Compound & Symmetry & Case & Method & Outward relaxation of surface La atoms relative to the slab center [angstrom] \\
\hline
Co1 La1 Zn2 & Cmcm & (010) face, La-terminated, with 2 Zn beneath & r²SCAN & -0.18 \\